Simulation summary

Within optB88-vdW//r²SCAN+rVV10, the reaction [C5H7O2]* + Hf(NMe2)4 → NMe2* + [C5H7O2]Hf(NMe2)3* (Hf(NMe2)4 = tetrakis(dimethylamido)hafnium) at a full inhibitor layer of acetylacetone (enol) (bound by Hacac + OH* → C5H7O2* + H2O; 3.6 per nm²), less one molecule per cell, on amorphous Al2O3 surface with an OH density of 7.2 nm⁻² (1.11 nm² cell) (remark: not checked against measurements; an unconfirmed saddle; one patch of a glass that a learned potential made; the slab has a lower form) is found to have a transition-state level, with the zero of energy at the separated reactants of 1.34 eV and an energy barrier with respect to the adsorbed state of 2.41 eV.

Within r²SCAN+rVV10, the reaction [C4H7O]* + Mo(cht)(CO)3 → [C4H7O]Mo(cht)(CO)2* + CO (Mo(cht)(CO)3 = tricarbonyl(cycloheptatriene)molybdenum) at a full inhibitor layer of butanal (bound by butanal → C4H7O* + ½ H2; 5.9 per nm²) on bare Mo(110) (1.54 nm² cell) (remark: not checked against measurements; from a constrained structure, not a true saddle) is found to have a transition-state level, with the zero of energy at the separated reactants of 3.49 eV and an energy barrier with respect to the adsorbed state of 4.08 eV.

Within PBE0-D3(BJ) on r²SCAN+rVV10 geometries, the reaction Si-H + H2S → Si-SH + H2 of one molecule with one Si-H bond in hydrogenated amorphous silicon nitride (SiN:H) with 20% H (modelled as Si44N62H26) (at one 1.48 Å bond picked for a low product, with the attacked Si bonded to 1 H and 3 N, and the leaving H to 1 Si) (remark: barely checked against measurements; the glass is a bond-switching model; probably about 0.2 eV too low, to judge by coupled cluster on molecules) is found to have a TS energy (relative to the isolated molecule and bare glass) of 1.27 eV and an ETS − E(lowest state of the molecule beside the bond) of 2.02 eV.

The reaction C6H18NSi2* + H2O → SiMe3(NHSiMe3) + OH* at a full inhibitor layer of hexamethyldisilazane (bound by SiMe3(NHSiMe3) → Si2C6H18N* + ½ H2; 2.0 per nm²) on bare W(110) (1.48 nm² cell) was studied in r²SCAN+rVV10 (remark: this method missed its lab check on layers' densities and losses; a higher saddle may lie on the way; some of the layer's molecules broke further as it was packed), where its transition-state level, with the zero of energy at the separated reactants equals 0.33 eV.

Within r²SCAN+rVV10, the reaction [C4H10O3Si]H* + Ru(EtCp)2 → [C4H10O3Si]Ru(EtCp)* + EtCpH (Ru(EtCp)2 = bis(ethylcyclopentadienyl)ruthenium) at a full inhibitor layer of butyltrihydroxysilane (bound by Si(nBu)(OH)3 → SiC4H11O3* + ½ H2; 5.6 per nm²), less one molecule per cell, on pristine (100) surface of TiN (1.78 nm² cell) (remark: not checked against measurements; from a constrained structure, not a true saddle) is found to have a transition-state level, with the zero of energy at the separated reactants of 5.48 eV and an energy barrier with respect to the adsorbed state of 6.14 eV.

The reaction [C2H3O2]* + Ru(C6H6)(chd) → [C2H3O2]Ru(C6H6)* + chd (Ru(C6H6)(chd) = (benzene)(1,3-cyclohexadiene)ruthenium) at a full inhibitor layer of acetic acid (bound by AcOH + OH* → C2H3O2* + H2O; 0.7 per nm²) on methylated amorphous SiO2 (a model of SiOCH), with 2.8 Si-CH3 and 1.4 OH per nm² (1.45 nm² cell) was studied in ωB97M-V//r²SCAN+rVV10 (remark: not checked against measurements; from a constrained structure, not a true saddle; one patch of a glass that a learned potential made; the products lie above the transition state; the slab may have a lower form), where its transition-state level, with the zero of energy at the separated reactants equals 2.66 eV.

Within rev-vdW-DF2 on r²SCAN+rVV10 geometries, the reaction Si-H + NH3 → Si-NH2 + H2 of one molecule with one Si-H bond in amorphous SiC:H with a hydrogen content of 42 at.% (simulation cell Si40C44H60) (mean over 3 typical bonds) (remark: barely checked against measurements; the glass is a bond-switching model; probably about 0.2 eV too low, to judge by coupled cluster on molecules; at some sites a higher saddle may lie on the way) is found to have a TS energy (relative to the isolated molecule and bare glass) of 2.03 eV and an ETS − E(lowest state of the molecule beside the bond) of 2.08 eV.

The reaction Si-O + HF → Si-F + H-O of one molecule with one Si-O bond in organosilicate glass (SiCOH) with 25% of the bridging O atoms replaced by CH2 (Si32C16O48H32 supercell) (mean over 3 typical bonds) was studied in r²SCAN+rVV10 (remark: barely checked against measurements; the glass is a bond-switching model; probably about 0.2 eV too low, to judge by coupled cluster on molecules), where its TS energy (relative to the isolated molecule and bare glass) equals 1.01 eV and its ETS − E(lowest state of the molecule beside the bond) equals 1.51 eV.

Within ωB97M-V//r²SCAN+rVV10, the reaction Ru(tmm)(CO)3 → Ru(tmm)(CO)2* + CO (Ru(tmm)(CO)3 = tricarbonyl(trimethylenemethane)ruthenium) at a full inhibitor layer of 2,2,6,6-tetramethyl-3,5-heptanedione (enol) (bound by Hthd + NH2* → C11H19O2* + NH3; 1.7 per nm²) on amorphous Si3N4 surface with 4.3 NH2 nm⁻² and 4.3 NH nm⁻² (1.16 nm² cell) (remark: not checked against measurements; from a constrained structure, not a true saddle; its edge-sharing tetrahedra may be unusually reactive; one patch of a glass that a learned potential made; the slab has a lower form) is found to have a transition-state level, with the zero of energy at the separated reactants of 4.25 eV, an energy barrier with respect to the adsorbed state of 4.84 eV and a shift of the transition-state energy by the inhibitor, inhibited less uninhibited surface, each at its best site of 3.40 eV.

The reaction Hf(OtBu)4 → Hf(OtBu)3* + OtBu* (Hf(OtBu)4 = tetrakis(tert-butoxo)hafnium) at a full inhibitor layer of acetylacetone (enol) (bound by Hacac → C5H7O2* + ½ H2; 2.5 per nm²) on Ru(0001) (clean surface) (1.57 nm² cell) was studied in optB88-vdW//r²SCAN+rVV10 (remark: not checked against measurements; an unconfirmed saddle; the inhibitors move aside, over an unknown barrier), where its transition-state level, with the zero of energy at the separated reactants equals 1.15 eV, its energy barrier with respect to the adsorbed state equals 2.64 eV and its shift of the transition-state energy by the inhibitor, inhibited less uninhibited surface, each at its best site equals 3.08 eV.

The reaction [C2H5O]* + HfCp(NMe2)3 → NMe2* + [C2H5O]Hf(C5H5)(NMe2)2 (HfCp(NMe2)3 = (cyclopentadienyl)tris(dimethylamido)hafnium) at a full inhibitor layer of ethanol (bound by EtOH + OH* → C2H5O* + H2O; 5.9 per nm²) on amorphous HfO2 with 6.7 OH per nm² (1.19 nm² cell) was studied in ωB97M-V//r²SCAN+rVV10 (remark: not checked against measurements; a higher saddle may lie on the way; from a constrained structure, not a true saddle; one patch of a glass that a learned potential made; the constraint may raise the top), where its transition-state level, with the zero of energy at the separated reactants equals 2.22 eV and its energy barrier with respect to the adsorbed state equals 3.11 eV.

Within rev-vdW-DF2//r²SCAN+rVV10, the reaction [C4H12NSi]H* + MoCl5 → [C4H12NSi]MoCl4* + HCl at a full inhibitor layer of bis(dimethylamino)dimethylsilane (bound by SiMe2(NMe2)2 + 2 H* → SiC4H13N* + C2H7N; 2.0 per nm²), less one molecule per cell, on W native oxide, modeled as a-WO3 with 4.1 OH/nm² (1.46 nm² cell) (remark: not checked against measurements; from a constrained structure, not a true saddle; one patch of a glass that a learned potential made) is found to have a transition-state level, with the zero of energy at the separated reactants of 1.86 eV and an energy barrier with respect to the adsorbed state of 3.46 eV.

Within optB88-vdW//r²SCAN+rVV10, the reaction O-H* + Ru(tmm)(CO)3 → O-Ru(CO)3(tmm·H)* (Ru(tmm)(CO)3 = tricarbonyl(trimethylenemethane)ruthenium) at a full inhibitor layer of acetylacetone (enol) (bound by Hacac + OH* → C5H7O2* + H2O; 3.0 per nm²) on hydroxylated monoclinic ZrO2(-111), with 4.5 bridging OH per nm² (1.33 nm² cell) (remark: not checked against measurements; from a constrained structure, not a true saddle) is found to have a transition-state level, with the zero of energy at the separated reactants of 2.84 eV, an energy barrier with respect to the adsorbed state of 3.47 eV and a shift of the transition-state energy by the inhibitor, inhibited less uninhibited surface, each at its best site of 2.72 eV.

The reaction Hf-O + H2O → Hf-OH + H-O of one molecule with one Hf-O bond in HfSiO4 (amorphous) (at one 2.1 Å bond picked for a low transition state, with the attacked Hf bonded to 5 O, and the leaving O to 3 Hf at angles of 97° and 108° to the bond) was studied in PBE0-D3(BJ) on r²SCAN+rVV10 geometries (remark: barely checked against measurements; a learned potential made the glass; probably about 0.2 eV too low, to judge by coupled cluster on molecules; the search is unsure in glasses with a metal; the attacked bond doesn't fully break), where its TS energy (relative to the isolated molecule and bare glass) equals -0.65 eV and its ETS − E(lowest state of the molecule beside the bond) equals 0.48 eV.

Within r²SCAN on r²SCAN+rVV10 geometries, the reaction Si-O + NH3 → Si-NH2 + H-O of one molecule with one Si-O bond in amorphous SiO_x (x = 1.75) in a supercell of composition Si40O70 (at one 1.63 Å bond picked as typical, with the attacked Si bonded to 3 O and 1 Si, and the leaving O to 2 Si at an angle of 144° to the bond) (remark: barely checked against measurements; the glass is a bond-switching model; probably about 0.2 eV too low, to judge by coupled cluster on molecules) is found to have a TS energy (relative to the isolated molecule and bare glass) of 2.31 eV and an ETS − E(lowest state of the molecule beside the bond) of 2.64 eV.

Within r²SCAN+rVV10, the reaction Si-O + HBr → Si-Br + H-O of one molecule with one Si-O bond in organosilicate glass (SiCOH) with two methyl groups to three Si (modelled as Si27C18O45H54) (at one 1.62 Å bond picked as typical, with the attacked Si bonded to 4 O, and the leaving O to 2 Si at an angle of 139° to the bond) (remark: barely checked against measurements; the glass is a bond-switching model; probably about 0.2 eV too low, to judge by coupled cluster on molecules) is found to have a TS energy (relative to the isolated molecule and bare glass) of 1.19 eV and an ETS − E(lowest state of the molecule beside the bond) of 1.57 eV.

Within rev-vdW-DF2 on r²SCAN+rVV10 geometries, the reaction Si-H + H2O → Si-OH + H2 of one molecule with one Si-H bond in hydrogenated amorphous silicon carbonitride (SiCN:H) with 39% H (modelled as Si36N22C28H54) (at one 1.49 Å bond picked as typical, with the attacked Si bonded to 1 H and 3 C, and the leaving H to 1 Si) (remark: barely checked against measurements; the glass is a bond-switching model; probably about 0.2 eV too low, to judge by coupled cluster on molecules) is found to have a TS energy (relative to the isolated molecule and bare glass) of 1.40 eV and an ETS − E(lowest state of the molecule beside the bond) of 1.65 eV.

Within rev-vdW-DF2//r²SCAN+rVV10, the reaction Hf(NMe2)4 → Hf(NMe2)3* + NMe2* (Hf(NMe2)4 = tetrakis(dimethylamido)hafnium) at a full inhibitor layer of acetic acid (bound by AcOH → C2H3O2* + ½ H2; 6.8 per nm²) on Co(0001) (clean surface) (1.47 nm² cell) (remark: not checked against measurements; a structure isn't fully relaxed; from a constrained structure, not a true saddle; the inhibitors move aside, over an unknown barrier) is found to have a transition-state level, with the zero of energy at the separated reactants of 3.04 eV and an energy barrier with respect to the adsorbed state of 3.60 eV.

Within r²SCAN+rVV10, the reaction [C4H9N]H* + RuO4 → [C4H9N]ORuO2(OH)* at a full inhibitor layer of butylamine (bound by BuNH2 → C4H10N* + ½ H2; 6.1 per nm²) on Cu(111) (clean surface) (1.48 nm² cell) (remark: not checked against measurements; an unconfirmed saddle) is found to have a transition-state level, with the zero of energy at the separated reactants of 0.46 eV.

The reaction P-O + H2O → P-OH + H-O of one molecule with one P-O bond in BPSG oxide with atomic ratios B/Si = 3/14 and P/Si = 2/14 (simulation cell Si28B6P4O75) (at one 1.57 Å bond picked for a low transition state, with the attacked P bonded to 4 O, and the leaving O to 1 P and 1 Si at an angle of 128° to the bond) was studied in rev-vdW-DF2 on r²SCAN+rVV10 geometries (remark: barely checked against measurements; the glass is a bond-switching model; probably about 0.2 eV too low, to judge by coupled cluster on molecules; the highest of 2 saddles; the H passes by way of another atom; a higher saddle may lie on the way), where its TS energy (relative to the isolated molecule and bare glass) equals 0.81 eV and its ETS − E(lowest state of the molecule beside the bond) equals 1.21 eV.

Within PBE0-D3(BJ) on r²SCAN+rVV10 geometries, the reaction Ge-O + HF → Ge-F + H-O of one molecule with one Ge-O bond in GeO2 (amorphous) (mean over 3 typical bonds) (remark: barely checked against measurements; a learned potential made the glass; probably about 0.2 eV too low, to judge by coupled cluster on molecules; at some sites the attacked bond doesn't fully break) is found to have a TS energy (relative to the isolated molecule and bare glass) of 0.65 eV and an ETS − E(lowest state of the molecule beside the bond) of 1.01 eV.